Computed values

a collision-limit estimate on ωB97M(2)//PBE0-D3(BJ) predicts that the gas-phase reaction SnH3(tBu) → SnH3 + tBu (remark: not checked against measurements) has a log10 of the upper-bound first-order rate constant (s⁻¹) in the high-pressure limit at 200 °C of -8.6, a log10 of the upper-bound first-order rate constant (s⁻¹) in the high-pressure limit at 300 °C of -3.8 and a log10 of the upper-bound first-order rate constant (s⁻¹) in the high-pressure limit at 400 °C of -0.4.
r²SCAN gives Cd on Al's site in α-Al2O3 (space group R-3c) (net spin 1 μB at charge 0 and 0 μB at charge -1) (remark: such barriers missed their lab check, and real ones can be far lower) a Marcus barrier for hole capture in charge state -1 of 0.01 eV.
optB88-vdW//r²SCAN+rVV10 gives the reaction Ru(tmm)(CO)3 → C7H5O3Ru* + H* (by C-H scission; Ru(tmm)(CO)3 = tricarbonyl(trimethylenemethane)ruthenium) at a full inhibitor layer of pentanenitrile (bound by BuCN → C5H8N* + ½ H2; 2.5 per nm²) on bare Ru(0001) slab (1.57 nm² of surface per supercell) (remark: not checked against measurements) a ΔETS (vs. separated reactants) of 0.40 eV, an activation barrier from the adsorbed state of 1.25 eV, a transition-state destabilization by the inhibitor (positive if raised), inhibited minus uninhibited surface at their respective best sites of 3.13 eV and a ΔE_rxn (separated reactants → adsorbed products) of 0.04 eV.
LAK on r²SCAN geometries gives an O atom (bonded to 3 In; 3.27 Å from the defect) at an O vacancy (charge 0; the missing O was bonded to 3 In and 1 Zn; nearest metals In at 1.7 Å, In at 1.8 Å, In at 2.7 Å, Zn at 2.7 Å and In at 3.6 Å) in In-Ga-Zn oxide (amorphous, 5:1:3 metal atomic ratio) (remark: such values missed their lab check; a learned potential made the glass) a C_Q (e²qQ/h) of ¹⁷O of 4.10 MHz.